Simulation summary

| Compound | Symmetry | Case | Theory | Result |
|---|---|---|---|---|
| Ag₂TiSb | P4/mmm | - | DFT-PBEsol | lowest zone-center optical phonon frequency (negative if imaginary) 72.90 cm⁻¹; basal-plane resistivity due to electron-phonon scattering at 300 K 17.17 μΩ cm; 300 K lattice-scattering resistivity along c 51.99 μΩ cm; dimensionless electron–phonon coupling λel-ph 0.234; electron MFP at 300 K 7.178 nm |
| Ga₂In₃As₄Sb | R3m | (0001) biaxial strain, ε∥ = +2%, ε⊥ = 0 | DFT-PBEsol | lowest zone-center optical phonon frequency (negative if imaginary) 29.13 cm⁻¹ |